DFT results

formula  space group  theory  result
Mg₃PdCu₂  P4/mmm, no. 123  r2SCAN meta-GGA  interband ε2 at 0.5 eV 46; interband ε2 at 0.75 eV 50; interband ε2 at 1 eV 23; interband ε2 at 1.25 eV 11; interband ε2 at 1.5 eV 8.6; interband ε2 at 2 eV 12
Nb₂Rh₂In  P4/mbm, no. 127  r2SCAN meta-GGA  interband ε2 at 3 eV 20; interband ε2 at 5 eV 15
Zr₅TiIr₆  C2/m, no. 12  r2SCAN meta-GGA  interband ε2 at 3 eV 19; interband ε2 at 5 eV 16
Sc₂MnAl₃  P6₃/mmc, no. 194  r2SCAN meta-GGA  interband ε2 at 0.5 eV 53; interband ε2 at 0.75 eV 47; interband ε2 at 1 eV 34; interband ε2 at 1.25 eV 28; interband ε2 at 1.5 eV 26; interband ε2 at 2 eV 20
Y2Ir3AuGe4  P-4m2  r2SCAN meta-GGA  interband ε2 at 0.5 eV 62; interband ε2 at 0.75 eV 54; interband ε2 at 1 eV 41; interband ε2 at 1.25 eV 30; interband ε2 at 1.5 eV 19; interband ε2 at 2 eV 10
Y₅MgIn₄  P4/mmm, no. 123  r2SCAN meta-GGA  interband ε2 at 3 eV 12; interband ε2 at 5 eV 5.3
BaSn4Sb2  R-3m  r2SCAN+rVV10  interband ε2 at 3 eV 18; interband ε2 at 5 eV 3.8
Y₈BSe₃S₄  R3̄m, no. 166  r2SCAN meta-GGA  interband ε2 at 3 eV 2.7; interband ε2 at 5 eV 5.5